Computed values

We ran PBEsol+D3 on Pb substituting for Bi in a sheet of MgBi2Te4 (1 in 8) (remark: doubtful) and found that its work function Φ is 5.26 eV. We ran GGA-PBEsol on Co15FeTi16 (space group Fm-3m) and found that its density of states within about 0.4 eV of the Fermi energy is 1.073 states/eV per atom, its spin polarization near the Fermi level is 14.75 % and its maximum atom-resolved spin moment is 0.924 Bohr magnetons. We ran r²SCAN on Nb2TaC2 (space group R-3m) and found that its E_f is -0.70 eV per atom. We ran HSE03 on a neutral Ti interstitial in ScTi2VO6 (space group R3) (40-atom cell) (remark: doubtful) and found that its net spin magnetisation per cell is 4 Bohr magnetons and its maximum atom-resolved spin moment is 2.434 Bohr magnetons. We ran GGA-PBEsol on Ti4C3O(11-20) surface (space group R-3m) (6.1 Å film) and found that its calculated electronic band gap is 0.00 eV. When Sn2Ir2Zn (space group P-3m1) is calculated with GGA-PBEsol, the volume is 17.9 A^3/atom. We ran HISS on Sn3Pt2(10-11) surface (space group R-3c) (11.1 Å film) (remark: doubtful) and found that its density of states within about 0.2 eV of the Fermi energy is 0.398 states/eV per atom. We ran r²SCAN on a neutral vacant nitrogen site (next to 1 In and 5 Sc) in In3Sc4YN8 (space group C2/m) (32-atom cell) and found that its calculated largest gap near E_F is 1.039 eV and its calculated highest occupied to lowest unoccupied eigenvalue gap is 0.000 eV. When a lead atom occupying a palladium lattice site (site 3 of 4) in BiPd2O4 (space group P-1) (1 in 8) is calculated with r²SCAN, the density of states within about 0.4 eV of the Fermi energy is 0.157 states/eV per atom. We ran optB86b-vdW on MoSiGe (space group P3212) and found that its volume is 14.4 A^3/atom. We ran r²SCAN on Cu2CsCl2I(100) surface (space group P21/m) (21.2 Å film) and found that its calculated lowest direct band-gap energy E_dir is 2.479 eV. When a neutral vacant tellurium site (next to 3 Pt) in PtTiTe4 (space group P-3m1) (24-atom cell) is calculated with r²SCAN+D3(BJ), the mean radial displacement of the defect's first coordination shell (positive outward) is 0.089 Å and the maximum change in position of a host atom is 0.089 Å. We ran GGA-PBEsol on a neutral vacant indium site (site 1 of 7) in In7P6As (space group P1) (28-atom cell) (remark: doubtful) and found that its net spin magnetisation per cell is 0.284 Bohr magnetons and its maximum atom-resolved spin moment is 0.049 Bohr magnetons. We ran r²SCAN+SOC on a neutral vanadium-on-zinc antisite in GaZn2V (space group P4/mmm) (32-atom cell, from the pure elements) and found that its defect formation energy is 0.43 eV. We ran GGA-PBEsol on a neutral vacant cadmium site (site 6 of 6) in CdS (space group P1) (36-atom cell) and found that its mean radial displacement of the defect's first coordination shell (positive outward) is -0.121 Å and its maximum change in position of a host atom is 0.170 Å. When Ni3PtCo2(010) surface (space group Amm2) (6.4 Å film) is calculated with r²SCAN, the work function Φ is 4.49 eV. We ran r²SCAN on the (110) surface of CrB-type YGe (space group Cmcm) (3.9 Å film) and found that its work function Φ is 2.61 eV. When the (010) surface of HgSbTeI (space group Cm) (10.6 Å film) is calculated with HSE, the valence band maximum below the vacuum level is 5.23 eV. We ran GGA-PBEsol on the (100) surface of ZrSnO4 (space group I-4m2) (7.9 Å film) and found that its valence band maximum below the vacuum level is 7.00 eV. We ran LAK on a neutral native magnesium interstitial in MgGe2I6 (space group P-1) (36-atom cell, from the pure elements) (remark: doubtful: it includes the strain energy of another functional's geometry) and found that its defect formation energy is 0.39 eV. When Li substituting for Zn (8-fold site) in Ca3Zn4 (space group C2/m) (1 in 20) is calculated with SG4 (remark: doubtful: it includes the strain energy of another functional's geometry), the substitutional energy is 0.46 eV. When Ni2SmGe2(100) surface (space group I4/mmm) (4.1 Å film) is calculated with HSE, the density of states within about 0.2 eV of the Fermi energy is 0.295 states/eV per atom and the spin polarization near the Fermi level is 31.36 %. We ran r²SCAN on AuMoTi2(110) surface (space group Fm-3m) (8.9 Å film) and found that its surface energy σ is 2.09 J m-2. When a neutral native lithium interstitial in AcLiSbH (space group P3m1) (32-atom cell, from the pure elements) is calculated with GGA-PBEsol (remark: doubtful), the defect formation energy is 1.61 eV.